crystal & space group & case & method & remark & surface energy per unit area [J/m^2] \\
\hline
wurtzite CdTe & P63mc & (11-20) surface, 11.7 Å film & revPBE+D3(BJ) & doubtful: it includes the strain energy of another functional's geometry & 0.40 \\
cubic K2SiF6 & Fm-3m & (110) surface, 11.5 Å film & PBE+D3(BJ) & doubtful: it includes the strain energy of another functional's geometry & 0.31 \\
δ′-Ti₂N & - & (110)-oriented surface, 7.3 Å thick film & GGA-PBE & doubtful: it includes the strain energy of another functional's geometry & 2.73 \\
β-RuP₄ & P1̄ & (001)-oriented surface, 4.6 Å thick film & GGA-PBE & doubtful: it includes the strain energy of another functional's geometry & 1.37 \\
AlIn₂P₂Sb & Imm2 & (010)-oriented surface, 10.7 Å thick film & r2SCAN+D4 & doubtful: it includes the strain energy of another functional's geometry & 0.77 \\
AgCaP & P6̄2m & (101̄0)-oriented surface, 18.0 Å thick film & RPBE & doubtful: it includes the strain energy of another functional's geometry & 0.81 \\
NbTi₂N₃ & I4/mmm & (001)-oriented surface, 19.2 Å thick film & GGA-PBEsol & - & 1.58 \\
FeCo2Zn & P4/mmm & (110) surface, 4.0 Å film & GGA-PBE & - & 1.79 \\